{"compound": "Al-substituting Si at the [001] symmetric tilt Σ5 (310) grain boundary in CsCl-type NiAl", "system": "1 solute atom per 0.78 nm²", "method": "RPBE", "remark": "not checked against measurements", "segregation energy from a substitutional site in bulk NiAl (negative if bound) (most stable site) [eV]": -0.25}
{"compound": "Cl substituting for Ni at the metastable form of the coincidence interface of NiAl(110) with N-terminated wurtzite AlN(000-1)", "system": "one solute atom per 0.93 nm², matched at 8:11 surface cells, rotated by 12.4°, AlN strained by 3.7% and -2.7%", "method": "r2SCAN", "remark": "not checked against measurements; an idealized interface, with no sites tried inside the AlN; the clean interface may be only metastable; the solute relaxes over 1 Å off that site", "segregation energy from a substitutional site in bulk NiAl (negative if bound) (most stable site) [eV]": -3.52}
{"compound": "S substituting for Al at the coincidence interface of NiAl(110) with bcc Ta(110)", "system": "substituting on the most open Al site, one solute atom per 0.70 nm², matched at 2:3 surface cells, rotated by 0°, Ta strained by 0.1% and 0.1%", "method": "r2SCAN", "remark": "not checked against measurements; an idealized interface, with no sites tried inside the Ta; the solute relaxes over 1 Å off that site", "segregation energy from a substitutional site in bulk NiAl (negative if bound) [eV]": -1.78}
{"compound": "Ni-for-Al substitution at the coincidence-type interphase boundary between (110)-oriented NiAl and (0001)-oriented Ru", "system": "antisite density one per 0.93 nm², 8:15 coincidence cell, 30° rotation, Ru strained by -0.2% and -2.2%", "method": "r2SCAN", "remark": "not checked against measurements; an idealized interface, with no sites tried inside the Ru", "segregation energy from a substitutional site in bulk NiAl (negative if bound) (most stable site) [eV]": -0.20}
{"compound": "phosphorus substituted for nickel at the coincidence interface of NiAl(110) and oxygen-terminated alpha-quartz SiO2(0001)", "system": "one solute atom per 1.74 nm², with SiO2 strained 2.9% and 0.8% to fit a 15:8 surface-cell match at 30° rotation", "method": "PBEsol", "remark": "not checked against measurements; an idealized interface, with no sites tried inside the SiO2; the partner has distorted", "segregation energy from a substitutional site in bulk NiAl (negative if bound) (most stable site) [eV]": -3.48}
{"compound": "Si substituting for Ni at the coincidence interface of NiAl(110) with Si-terminated 3C-SiC(111)", "system": "substitutional solute on the Ni sublattice at 1.1 Å from the interfacial plane, 1.16 nm² per solute, 10:14 supercell matching, rotation 10.9°, in-plane strain in SiC of 1.4% and -0.6%", "method": "r2SCAN", "remark": "not checked against measurements; an idealized interface, with no sites tried inside the SiC", "segregation energy from a substitutional site in bulk NiAl (negative if bound) [eV]": -0.88}
{"compound": "Cl substituting for Al at the coincidence interface of NiAl(110) with Ta-terminated WC-type TaN(0001)", "system": "one solute atom per 1.51 nm², matched at 13:20 surface cells, rotated by 16.1°, TaN strained by 1.5% and -0.6%", "method": "RPBE", "remark": "not checked against measurements; an idealized interface, with no sites tried inside the TaN; the solute relaxes over 1 Å off that site", "segregation energy from a substitutional site in bulk NiAl (negative if bound) (most stable site) [eV]": -1.69}